Computed values

H-terminated Si(100)-(2×1) with one H per dimer atom, reaction Si-H* + NiCp2 → Si-Ni(C5H5)* + CpH (ligand exchange on a hydrogen-ended surface), cell cross-section 1.18 nm² parallel to the surface by HSE06-D3(BJ)//r²SCAN+rVV10 (remark: not checked against measurements; a spin crossing wasn't calculated; its electronic state is in doubt) → energy barrier measured from the adsorbed state 1.20 eV, saddle-point energy relative to the separated reactants 0.60 eV, backward barrier, largest climb from a minimum to a saddle 0.27 eV
hydroxyl-terminated hexagonal La2O3(0001) with a surface OH density of 10.0 nm⁻², reaction O-H* + O-La(iPrCp)2* → (O)2La(iPrCp)* + iPrCpH (later ligand exchange; following O-H* + La(iPrCp)3 → O-La(iPrCp)2* + iPrCpH; the grafted La is bonded to one O and two OH of the surface), cell cross-section 1.20 nm² parallel to the surface by rev-vdW-DF2//r²SCAN+rVV10 (remark: r2SCAN+rVV10 missed its lab check on barriers) → activation energy barrier (Ea) 0.77 eV, reverse barrier height with respect to the products in their adsorbed state 0.08 eV, Ea,overall incl. desorption (largest energy increase from any state to a later one) 1.56 eV